First-principles data

* PuMgCa2O6 (No. 14): r²SCAN+U avg. Bader vol. (Ca) 11.8 Å³, avg. Bader vol. (Mg) 4.7 Å³, avg. Bader vol. (Pu) 13.4 Å³, avg. Bader vol. (O) 14.1 Å³
* AlRhCoMg (No. 216): r2SCAN avg. Bader vol. (Mg) 4.8 Å³, avg. Bader vol. (Co) 17.0 Å³, avg. Bader vol. (Rh) 24.7 Å³, avg. Bader vol. (Al) 7.0 Å³
* olivine-type MgLiAsO4: r2SCAN avg. Bader vol. (Li) 3.1 Å³, avg. Bader vol. (Mg) 4.8 Å³, avg. Bader vol. (As) 7.5 Å³, avg. Bader vol. (O) 15.0 Å³
* SnZnCa (No. 194): r2SCAN avg. Bader vol. (Ca) 15.3 Å³, avg. Bader vol. (Zn) 21.9 Å³, avg. Bader vol. (Sn) 38.1 Å³
* C10H9ClN4OS (No. 2): r²SCAN+rVV10 avg. Bader vol. (C) 9.2 Å³, avg. Bader vol. (H) 5.1 Å³, avg. Bader vol. (O) 17.4 Å³, avg. Bader vol. (N) 12.8 Å³, avg. Bader vol. (S) 31.6 Å³, avg. Bader vol. (Cl) 29.2 Å³
* GaPt6Y2 (No. 12): r2SCAN avg. Bader vol. (Y) 14.1 Å³, avg. Bader vol. (Pt) 20.5 Å³, avg. Bader vol. (Ga) 11.0 Å³
* SnAl2Zr5 (No. 140): r2SCAN avg. Bader vol. (Zr) 18.9 Å³, avg. Bader vol. (Al) 22.9 Å³, avg. Bader vol. (Sn) 31.1 Å³
* CrAg2GdO4 (No. 164): r²SCAN+U avg. Bader vol. (Ag) 21.2 Å³, avg. Bader vol. (Gd) 13.6 Å³, avg. Bader vol. (Cr) 9.2 Å³, avg. Bader vol. (O) 12.9 Å³
* MnMg3K4F12 (No. 229): r²SCAN+U avg. Bader vol. (K) 17.4 Å³, avg. Bader vol. (Mg) 4.5 Å³, avg. Bader vol. (Mn) 9.3 Å³, avg. Bader vol. (F) 14.2 Å³
* BaPdAsO6 (P312): r2SCAN avg. Bader vol. (Ba) 25.9 Å³, avg. Bader vol. (Pd) 10.8 Å³, avg. Bader vol. (As) 5.9 Å³, avg. Bader vol. (O) 14.3 Å³
* Pt8RhNi2 (No. 12): r2SCAN avg. Bader vol. (Ni) 9.9 Å³, avg. Bader vol. (Rh) 13.4 Å³, avg. Bader vol. (Pt) 15.8 Å³
* AuPt6Rh (No. 123): r2SCAN avg. Bader vol. (Rh) 13.3 Å³, avg. Bader vol. (Pt) 15.8 Å³, avg. Bader vol. (Au) 15.6 Å³